Computed values

clean tungsten (110) surface, reaction Mo(cht)(CO)3 → C10H7MoO3* + H* (by C-H scission; Mo(cht)(CO)3 = tricarbonyl(cycloheptatriene)molybdenum), 1.13 nm² surface unit cell; rev-vdW-DF2//r2SCAN+rVV10 (remark: r2SCAN+rVV10 missed its lab check on barriers); apparent activation energy relative to the separated reactants: -5.25 eV
wurtzite GaN [P63mc], Li on Ga's site, net spin 2 μB at charge 0 and 1 μB at charge -1; HISS (remark: such barriers missed their lab check, and real ones can be far lower); nonradiative electron capture barrier in the Marcus approximation, charge state 0 before capture: 1.55 eV; Marcus barrier for valence-band hole capture by the -1 charge state: 0.01 eV
pristine RuAl (110) facet, surface Ru atom (bonded to 6 Al and 4 Ru, and to F of the adsorbate; level with the adsorbate-free surface's top heavy atom; one of 2 alike) beside reacted SiF4 (split into F3Si (on Ru) and F (on Al and Ru)), surface coverage 1.00 nm⁻²; PBEsol ΔSCF on r2SCAN+rVV10 geometries (remark: its lab check passed, but had no case like this; other products may be lower); XPS chemical shift of Ru 3d5/2 from the substrate component: -0.12 eV
amorphous In-Ga-Zn-O (In:Ga:Zn = 1:1:4), Zn atom (bonded to 3 O and 1 H; to 4 O without the defect; 1.83 Å from the defect) at an O vacancy holding one H (charge +1; as H on metal; the missing O was bonded to 1 In and 3 Zn; nearest metals Zn at 1.9 Å, Zn at 1.9 Å, Zn at 1.9 Å, In at 2.4 Å and Zn at 3.4 Å); DFT-r2SCAN (remark: not checked against measurements; a learned potential made the glass; without the cell's charged background, about 0.2 eV higher per unit of positive charge; with the core hole its sign may differ); ΔE$_B$(Zn 1s, initial state) with respect to the pristine-film Zn average: 0.54 eV; Zn 1s binding energy shift without final-state effects, relative to the same atom in the absence of the defect: 1.06 eV
the gas-phase dissociative ionization e⁻ + RuI3 → RuI2 + I⁺ + 2 e⁻; ωB97M-V//ωB97X-D3(BJ) (remark: not checked against measurements; includes a large, rough spin-orbit shift); thermochemical reaction threshold ΔE(0 K): 11.68 eV
low-density non-crystalline InGaZnO$_4$ (mass density 5.53 g/cm³), In atom (bonded to 5 O at 2.05 to 2.38 Å), defect-free, melt-quenched sample 3; HSE06 on r2SCAN geometries (remark: such values missed their lab check, which had only other elements; a learned potential made the glass); ¹¹⁵In NMR quadrupolar coupling parameter C_Q: 159 MHz
non-crystalline SiO$_2$ with 4.1 surface OH groups per square nanometer, reaction [C2H3O2]* + Ti(NMe2)4 → NMe2* + [C2H3O2]Ti(NMe2)3 (Ti(NMe2)4 = tetrakis(dimethylamido)titanium) at a full inhibitor layer of acetic acid (bound by AcOH + OH* → C2H3O2* + H2O; 3.4 per nm²), 1.45 nm² surface unit cell; HSE06-D3(BJ)//r2SCAN+rVV10 (remark: not checked against measurements; from a constrained structure, not a true saddle; one patch of a glass that a learned potential made; the slab has a lower form); apparent activation energy relative to the separated reactants: 0.09 eV; reaction barrier from the adsorbed state: 0.84 eV
adsorbate-free Mo(110), O atom (bonded to C, and to Mo of the surface) of intact adsorbed RuCpEt(CO)2, surface coverage 0.89 nm⁻²; r2SCAN ΔSCF on r2SCAN+rVV10 geometries (remark: not checked against measurements); core-level O 1s binding-energy shift (relative to O bonded to C in gaseous RuCpEt(CO)2, after adding the adsorbate-free surface's work function): -3.28 eV; initial-state part of the O 1s shift (relative to O bonded to C in gaseous RuCpEt(CO)2, after adding the adsorbate-free surface's work function): -0.24 eV; final-state (screening) part of the O 1s shift (relative to O bonded to C in gaseous RuCpEt(CO)2, after adding the adsorbate-free surface's work function): -3.04 eV
As in place of one Si atom in the top plane of the Ru/Si-terminated CsCl-type RuSi(110) surface; BEEF-vdW on rescaled rev-vdW-DF2 geometries (remark: the same calculation in rev-vdW-DF2 missed its lab check on pure metals); ΔE$_{sub}$ (As from AsH$_3$(g) − 3/2 H$_2$(g), Si to Si(s)): -0.61 eV; solute segregation energy (zero at the corresponding site 4.2 Å deep, negative where this site is more stable): -1.36 eV
non-crystalline HfO$_2$ layer over a non-crystalline Al$_2$O$_3$ underlayer, O atom (bonded to 3 Hf at 1.97 to 2.17 Å; 2.1 Å from the defect's centre; 2.2 Å into the amorphous HfO2 from the interface) at an O vacancy (charge 0; 4.1 Å into the amorphous HfO2 from the interface) in a stack; r2SCAN ΔSCF on HSE06 geometries (remark: atoms' shifts narrowly missed their lab check; one small model of the interface); O 1s chemical shift relative to the same atom in the absence of the defect: 0.12 eV
V_O in a-Ga-Zn-O (Ga:Zn = 2:1), site-averaged, O coordinated to 3 Ga; DFT-r2SCAN (remark: a learned potential made the glass; not checked against measurements); energy offset from the mean O site, q = +2: 0.12 eV
non-crystalline HfO$_2$ layer over a non-crystalline InGaZn$_4$O$_7$ underlayer, Zn atom (bonded to 4 O at 1.91 to 2.09 Å; 2.5 Å into the amorphous InGaZn4O7 from the interface) in a stack; HSE06 ΔSCF (remark: atoms' shifts narrowly missed their lab check; one small model of the interface); Zn 2p chemical shift from the average binding energy in the bulk-like region of the amorphous InGaZn$_4$O$_7$: -0.48 eV
CCO* → C2* + O* on Ru(0001) precovered with 13.8 O/nm², 1.02 nm² surface supercell; rev-vdW-DF2; C-O bond length in the transition state (breaking bond): 1.85 Å; ν$_{imag}$ of the transition state (magnitude, slab frozen): 476 cm⁻¹; Q$_{ads}$^TS (Bader, net): -0.97 e; ZPVE correction to the forward barrier height: -0.10 eV
aluminum-doped ZrO$_2$ in the polar Pca2_1 phase, Al on 6.25% of cation sites with compensating V_O on 1.56% of O sites, (111)-oriented film at +2% epitaxial strain, biaxial, one Zr$_{30}$Al$_2$O$_{63}$ special quasirandom structure, uniform switching through the Pbcm phase, oxygen ions passing through the cation planes; r2SCAN+rVV10 (remark: not checked against measurements; the polar phase is strongly distorted); activation barrier for ferroelectric switching: 154.0 meV per formula unit; total energy change on polarization reversal with the dopant configuration frozen: 13.7 meV per formula unit; P$_s$ along c (ΔP/2): 80.4 μC cm⁻²; projection of the spontaneous electric polarisation onto the film normal: 45.7 μC cm⁻²
zinc-blende Ge$_{0.5}$Si$_{0.5}$ [F$\bar{4}$3m], interstitial W, ordered host, defect in charge state 0; DFT-PBEsol (remark: from a small supercell, whose images affect the defect strongly); W–Si distance to the 4 nearest Si neighbors: 2.46 Å; W–Ge distance to the 6 nearest Ge neighbors: 2.82 Å
Sr-doped Pbcn HfO$_2$ (3.12 cat.% Sr) with compensating O vacancies on 1.56% of O sites, epitaxially strained to the (001) plane of the polar phase at -2% biaxial strain, in its own lowest-energy orientation, single Hf$_{31}$SrO$_{63}$ SQS; DFT-PBEsol (remark: not checked against measurements); energy relative to the polar o-phase (Pca2_1) film: 43.8 meV per formula unit
amorphous In-Ga-Zn-O (In:Ga:Zn = 3:1:2), O atom (bonded to 1 In and 2 Ga; 3.28 Å from the defect) at interstitial H (charge +1; as a hydroxyl; nearest metals In at 2.6 Å, In at 2.7 Å, In at 2.7 Å, Zn at 2.9 Å and Ga at 3.0 Å); DFT-r2SCAN (remark: not checked against measurements; a learned potential made the glass; the structure isn't a minimum in HSE06; without the cell's charged background, about 0.2 eV higher per unit of positive charge; with the core hole its sign may differ); ΔE$_B$(O 1s, initial state) with respect to the pristine-film O average: 0.57 eV; O 1s binding energy shift without final-state effects, relative to the same atom in the absence of the defect: -0.17 eV
gaseous HfFCl2, name: dichlorofluorohafnium; ωB97X-D3(BJ); net Hirshfeld charge on the Hf atom: 0.67 e; net Hirshfeld charge on the F atom: -0.26 e; Hirshfeld (stockholder) charge of each Cl atom: -0.20 e; Hirshfeld N$_α$ − N$_β$ for the Hf atom: 0.95; Hirshfeld N$_α$ − N$_β$ for the F atom: 0.01; Hirshfeld atomic spin population of each Cl: 0.02
a-In-Ga-O (In:Ga = 1:2) containing an O_i defect, at a site where it rests at charge 0 as a peroxide ion, with O bonded to Ga at 2.01 Å, Ga at 2.10 Å, In at 2.45 Å, and O bonded to Ga at 1.94 Å, In at 2.33 Å, Fermi level at the conduction band minimum, against ½O2; DD-PBE0 (remark: a learned potential made the glass; not checked against measurements, and a related check on crystals missed; a single hole may be bound too weakly; one site in one model); defect formation energy E^f[X^q] for q = -1: -0.19 eV
gas-phase reaction AlCl2(OtBu) → AlCl2 + OtBu; ωB97M-V//PBE0-D3(BJ) (remark: not checked against measurements); BDE at 298 K: 482.9 kJ/mol; Gibbs free energy of reaction at 298 K and 1 bar: 429 kJ/mol; Gibbs free energy of reaction at 500 K and 1 bar: 389 kJ/mol; Gibbs free energy of reaction at 700 K and 1 bar: 350 kJ/mol
the gas-phase reaction MoCl4 → MoCl3 + Cl; rev-vdW-DF2//PBE0-D3(BJ); reaction enthalpy Δ$_r$H at T = 298 K: 363.5 kJ/mol
tetragonal Ta$_2$Be [I4/mcm], r2SCAN-relaxed structure; r2SCAN + Boltzmann transport with a constant mean free path (remark: not checked against measurements); orbital contribution to the transverse MR ratio (3-axis avg., B·λ = 100 T·nm): 1.8 %; orbital contribution to the transverse MR ratio (3-axis avg., B·λ = 1000 T·nm): 58 %; orbital LMR at B × MFP = 100 T nm (mean of three axes): 0.72 %; orbital LMR at B × MFP = 1000 T nm (mean of three axes): 14 %
hydroxylated α-Al2O3(0001), with 15.3 bridging OH per nm², loss peak (mostly the O-H stretch of hydrogen-bonded OH bonded to two Al) in the infrared difference spectrum (after less before, reacting groups only, field normal to the surface, 20 cm-1 line width) of the step O-MoF5* + H2O → O-MoF4(OH)* + HF (earlier: MoF6 binds at O-H and loses F as HF), 1.4 nm² cell; r2SCAN+rVV10 (remark: such values missed their lab check in r2SCAN+rVV10; the product may have lower forms); harmonic wavenumber: 3824 cm⁻¹
MeCHO adsorbed on 4H-SiC(0001), with one OH on each top Si atom, coverage 1.02 per nm², intact; HSE06-D3//r2SCAN+rVV10 (remark: not checked against measurements; an idealized termination); adsorption energy, negative when adsorption is favourable: -0.35 eV
the gas-phase dissociative electron attachment e⁻ + NiI → Ni + I⁻; CCSD(T)//ωB97X-D3(BJ) (remark: not checked against measurements); thermochemical reaction threshold ΔE(0 K): -0.06 eV
H-terminated Si(100)-(2×1) (one H per dimer atom), etch step (*Si)2(*SiH)SiF + HF(g) + H2O(g) → (*Si)2SiF2 + *SiH2 + H2O(g) (HF breaking the Si-Si dimer bond, with H2O as the proton's relay; doped with As; As in place of a subsurface Si, two bonds from the site), 1.18 nm² supercell; r2SCAN+rVV10 (remark: a state is metallic, and so sensitive to the k-mesh; for very heavy doping, and the dopant's effect is uncertain by about 0.1 eV; its k-points omit Γ, so the gap may be too wide); computed post-step slab gap (thin slab, incl. surface states, free of gaseous products): 0.00 eV
the reaction CHNH* → HCN* + H* on Si-terminated tetragonal MoSi2(112); r2SCAN+rVV10//rev-vdW-DF2 (remark: the same calculation in rev-vdW-DF2 missed its lab check); forward activation barrier from the adsorbed reactant: 1.09 eV
clean c-TaN(100) with a distorted structure, surface Ta atom (bonded to 5 N, and to N of the adsorbate; 0.6 Å below the adsorbate-free surface's top heavy atom) beside intact adsorbed SiMe3(NHSiMe3), surface coverage 0.65 nm⁻²; PBEsol ΔSCF on r2SCAN+rVV10 geometries (remark: its lab check passed, but had no case like this; the thin slab distorts; the surface is metastable, as it has a lower form; the slab is probably too thin, so it may be 0.4 eV off; at best metastable, as a reacted form is lower); XPS chemical shift of Ta 4f7/2 from the substrate component: -0.01 eV
Sn-doped polar orthorhombic ZrO$_2$ (Pca2₁) with Sn on 25% of cation sites, 0 GPa, Zr$_{24}$Sn$_8$O$_{64}$ quasirandom supercell, single configuration, single domain, 1-axis on the long axis, 3-axis on the polarization vector as defined from cubic fluorite; r2SCAN+rVV10 (remark: not checked against measurements); 33 component of the piezoelectric stress tensor e: -3.11 C/m2; 31 component of the piezoelectric stress tensor e: -4.70 C/m2; 32 component of the piezoelectric stress tensor e: -2.86 C/m2; 15 component of the piezoelectric stress tensor e: -0.68 C/m2; 24 component of the piezoelectric stress tensor e: 0.31 C/m2
breaking in water of the silicon–oxygen bond of Si(OH)$_2$F-OSiH$_3$, a cluster mimicking SiO$_2$, by NH$_2$OH binding through its own oxygen, explicit solvation by 3 further H2O, 1 mol dm⁻³ etchant, by an associative mechanism; r2SCAN-D4/SMD//B3LYP-D4 (remark: this method missed its lab check; the change with temperature is unreliable); log10 of the Eyring rate constant per bond (s⁻¹) at 80 °C and 1 M etchant: 0.8
the aqueous cleavage of the Si-O bond of Si(CH3)3-OSiH3 (a cluster model of a low-k organosilicate) by H2O2 (keeping its O-O bond), 3 further explicit waters, etchant at 1 mol/L, associative path; r2SCAN-D4/SMD//B3LYP-D4 (remark: this method missed its lab check); effective activation Gibbs energy at 25 °C (maximum rise above the lowest preceding minimum, reactants included): 122.9 kJ/mol; log10 of the Eyring rate constant per bond (s⁻¹) at 25 °C and 1 M etchant: -8.7
single Rh adatom on diamond(111), with one H on each top C atom; transition-state theory on PBEsol (remark: the same calculation in r2SCAN+rVV10 missed its lab check on barriers; it has partly or wholly broken a bond of the surface; the prefactor is assumed, and may be tenfold off); single-path hopping rate in the most favorable direction at 25 °C: 2.6e-06 s⁻¹; single-path hopping rate in the most favorable direction at 100 °C: 0.016 s⁻¹; single-path hopping rate in the most favorable direction at 250 °C: 370 s⁻¹; single-path hopping rate in the most favorable direction at 400 °C: 100000 s⁻¹